Calculated properties

Formula; System; Method; Remark; one third of the trace of the optical dielectric tensor
monoclinic (P21/c) HfO2 with C on 3.12% of the anion sites and compensating vacancies on 3.12% of the O sites; stress-free, Hf32C2O60 cell; DFT (r2SCAN); not checked against measurements; 4.73
HfO2:(Si,Sn) in the polar Pca2₁ phase, on 6.25% and 6.25% of cation sites respectively; zero stress, one Hf28Si2Sn2O64 special quasirandom structure (SQS); DFT-LDA; "not checked against measurements; the polar phase is strongly distorted"; 5.02
tetragonal (P42/nmc) Hf0.5Zr0.5O2 with Sc on 9.38% of the cation sites and P on 9.38% of the cation sites; stress-free, one quasi-random Hf13Zr13Sc3P3O64 cell; DFT (r2SCAN); "not checked against measurements; the tetragonal cell is distorted, and is tetragonal only on average; the cell is held, and may deform if free"; 4.64
HfO2:(Y,P) in the polar Pca2₁ phase, on 3.12% and 3.12% of cation sites respectively; zero stress, one Hf30YPO64 special quasirandom structure (SQS); DFT-LDA; not checked against measurements; 5.06